monoclinic calcium rhodium oxide CaRhO₃ (P2₁/m, no. 11) by DFT-r2SCAN => elastic shear modulus 76 GPa, Young's modulus 197 GPa
CsRu4Al2As2 (P4/mmm) by DFT-r2SCAN => V/N 19.6 A^3/atom